Calculated properties

| crystal | space group | case | functional | remark | result |
|---|---|---|---|---|---|
| Ta₄N₃ | #139 | Liᵢ defect, vacancy-ordered B1 superstructure | RPBE on r²SCAN geometries | not checked against measurements | solution energy of Li relative to bulk Li 3.78 eV |
| Os | #194 | Nᵢ defect, lowest-energy site, N coordinated by 4 Os, N from NH₃ with H₂ released | PBEsol on rescaled r²SCAN geometries | the same calculation in r2SCAN missed its lab check on heats of solution | energy of solution ΔE_sol (ZPE not included) 4.29 eV; solution energy E_sol with r²SCAN ZPE 3.93 eV |
| an extra Ni atom in amorphous La2Hf2O7 | - | charge 0, mean over cells' lowest sites | PBEsol on r²SCAN geometries | not checked against measurements; a learned potential made the glass | solution energy referenced to bulk Ni 1.43 eV; insertion energy relative to an isolated Ni atom -4.03 eV |
| AlOs | #221 | Ca_Al defect, chemical potentials bounded by the elemental phases or spontaneous vacancy formation, competing compounds not considered | optB86b-vdW on r²SCAN geometries | not checked against measurements | dissolution energy of Ca from bulk Ca (Os-rich) 2.61 eV; dissolution energy of Ca from bulk Ca (Al-rich) 3.35 eV |
| extra Au atom in organosilicate low-k glass (SiCOH) with one methyl group bonded to each Si | - | charge state -1, EF at midgap, averaged over the lowest-energy site of each cell | DD-PBE0 on r²SCAN geometries | not checked against measurements; the glass is a bond-switching model | insertion energy relative to an isolated Au atom 0.98 eV |
| NiSi₂ | #225 | Irᵢ defect | PBEsol on r²SCAN geometries | not checked against measurements; it pushes an atom of Ni off its site | solution energy of Ir relative to bulk Ir 0.11 eV |
| additional molybdenum atom in the amorphous MgAl₂O₄ matrix | - | net charge 0, mean of per-cell minimum-energy sites | r2SCAN | not checked against measurements; a learned potential made the glass | solution energy referenced to bulk Mo 5.36 eV; insertion energy relative to an isolated Mo atom -0.26 eV |
| additional nickel atom in the amorphous WO₃ matrix | - | charge state +2, EF at midgap, averaged over the lowest-energy site of each cell | r²SCAN+rVV10 on r²SCAN geometries | not checked against measurements; a learned potential made the glass; the glass settled further in some cells | solution energy referenced to bulk Ni -2.67 eV; insertion energy relative to an isolated Ni atom -7.52 eV |
| Hf | #194 | Niᵢ defect | r2SCAN | not checked against measurements | solution energy of Ni relative to bulk Ni 1.25 eV |
| Ti5Si3 | P63/mcm | Ca on Ti's site, the lowest of the inequivalent sites | PBEsol on r²SCAN geometries | not checked against measurements | Ca impurity formation energy, referenced to bulk Ca and bulk Ti 1.99 eV |
| CoSi₂ | #225 | Pdᵢ defect | optB86b-vdW on r²SCAN geometries | not checked against measurements; it pushes an atom of Co off its site | solution energy of Pd relative to bulk Pd 0.05 eV |
| Al₂Pt | #225 | Pᵢ defect, ground-state site, P displaces host Pt from its site, 8-fold Al coordination, ejected Pt off the lattice, P supplied by PH₃, H₂ released | PBEsol on rescaled r²SCAN geometries | not checked against measurements; the lowest interstitial has a host atom off its site, which may take a high barrier to reach; in the undisturbed crystal it would dissolve less, bind to vacancies much more strongly and perhaps move faster | energy of solution ΔE_sol (ZPE not included) -0.22 eV; solution energy E_sol with r²SCAN ZPE -0.41 eV |
| NbSi₂ | #180 | Ge_Si defect, chemical potentials bounded by the elemental phases or spontaneous vacancy formation, competing compounds not considered | r2SCAN | not checked against measurements | dissolution energy of Ge from bulk Ge (Nb-rich) -0.39 eV; dissolution energy of Ge from bulk Ge (Si-rich) 0.42 eV |
| amorphous-phase Y₂O₃ | - | one Ar atom, lowest-energy site in one cell, centered 2.14 Å from the nearest atom of the pristine glass, shortest contact Ar–Y 2.73 Å | rev-vdW-DF2 on r²SCAN+rVV10 geometries | not checked against measurements; a learned potential made the glass; bonds of the glass change | ΔE_sol (free gas → dissolved state, negative if exothermic) 1.34 eV |
| RhAl | Pm-3m | W on Rh's site | PBEsol on r²SCAN geometries | not checked against measurements | W impurity formation energy, referenced to bulk W and bulk Rh 3.04 eV |
| Ta₅N₆ | #193 | Re_Ta defect, energetically preferred site among the inequivalent ones | optB86b-vdW on r²SCAN geometries | not checked against measurements | Re impurity formation energy, referenced to bulk Re and bulk Ta 2.85 eV |
| TiRu | #221 | Si_Ti defect, chemical potentials bounded by the elemental phases or spontaneous vacancy formation, competing compounds not considered | RPBE on r²SCAN geometries | not checked against measurements | dissolution energy of Si from bulk Si (Ru-rich) -1.64 eV; dissolution energy of Si from bulk Si (Ti-rich) -0.16 eV |
| ZrSi₂ | #63 | Fe_Si defect, most stable of the symmetry-inequivalent sites, chemical-potential limits from the pure elements or the onset of spontaneous vacancies, other compounds neglected | r2SCAN | not checked against measurements | dissolution energy of Fe from bulk Fe (Zr-rich) 0.11 eV; dissolution energy of Fe from bulk Fe (Si-rich) 0.90 eV |
| NbB₂ | #191 | Ag_Nb defect | PBEsol on r²SCAN geometries | not checked against measurements | Ag impurity formation energy, referenced to bulk Ag and bulk Nb 4.45 eV |
| TaB₂ | #191 | Ru_Ta defect | RPBE on r²SCAN geometries | not checked against measurements | Ru impurity formation energy, referenced to bulk Ru and bulk Ta 1.66 eV |
| Ta4N5 | I4/m | Ge on N's site, the lowest of the inequivalent sites, rich limits set by the pure elements or spontaneous vacancies, ignoring other compounds | optB86b-vdW on r²SCAN geometries | not checked against measurements | dissolution energy of Ge from bulk Ge (Ta-rich) 3.17 eV; dissolution energy of Ge from bulk Ge (N-rich) 5.21 eV |
| Al₂Au | #225 | La_Al defect | optB86b-vdW on r²SCAN geometries | not checked against measurements | La impurity formation energy, referenced to bulk La and bulk Al 1.70 eV |
| ZrB₂ | #191 | Mnᵢ defect | RPBE on r²SCAN geometries | not checked against measurements; may not be converged with the cell's size; it pushes an atom of B off its site | solution energy of Mn relative to bulk Mn 7.69 eV |
| additional beryllium atom in the amorphous Hf₄₁Si₁₁N₄₈ matrix | - | inserted into the largest voids, then relaxed, average over sites | r2SCAN | not checked against measurements; a learned potential made the glass | solution energy referenced to bulk Be 0.32 eV |
| Ta₂N | #162 | Feᵢ defect | r2SCAN | not checked against measurements | solution energy of Fe relative to bulk Fe 4.86 eV |
| RhSi | #62 | C at a vacancy trap on the Rh sublattice, C with 4 Si and 1 Rh neighbours, host Si off its lattice sites, vacancy formation included, μ_C from diamond, μ_Rh from elemental Rh | PBEsol on rescaled r²SCAN geometries | not checked against measurements | energy of solution ΔE_sol (ZPE not included) 4.43 eV |
| RuSi | #221 | K_Ru defect, chemical potentials bounded by the elemental phases or spontaneous vacancy formation, competing compounds not considered | r2SCAN | not checked against measurements; may not be converged with the cell's size | dissolution energy of K from bulk K (Ru-rich) 7.19 eV; dissolution energy of K from bulk K (Si-rich) 6.92 eV |
| TiSi | #62 | Bi_Ti defect | optB86b-vdW on r²SCAN geometries | not checked against measurements | Bi impurity formation energy, referenced to bulk Bi and bulk Ti 5.59 eV |
| an extra Ca atom in amorphous Al3O3N | - | charge +2, Fermi level at mid-gap, mean over cells' lowest sites | PBEsol on r²SCAN geometries | not checked against measurements; a learned potential made the glass; the glass settled further in some cells | solution energy referenced to bulk Ca -2.04 eV; insertion energy relative to an isolated Ca atom -4.14 eV |
| single Ni impurity in porous organosilicate glass (SiCOH) with methyl groups numbering two-thirds of the Si atoms | - | charge state +2, EF at midgap, averaged over the lowest-energy site of each cell | r²SCAN+rVV10 on r²SCAN geometries | not checked against measurements; the glass is a bond-switching model | solution energy referenced to bulk Ni 4.73 eV; insertion energy relative to an isolated Ni atom -0.12 eV |
| additional iridium atom in the amorphous SrTiO₃ matrix | - | charge state +2, EF at midgap, averaged over the lowest-energy site of each cell | DD-PBE0 on r²SCAN geometries | not checked against measurements; a learned potential made the glass | insertion energy relative to an isolated Ir atom -4.46 eV |
| additional titanium atom in the amorphous Si₄O₅N₂ matrix | - | charge state +3, EF at midgap, averaged over the lowest-energy site of each cell | DD-PBE0 on r²SCAN geometries | not checked against measurements; a learned potential made the glass | insertion energy relative to an isolated Ti atom -1.25 eV |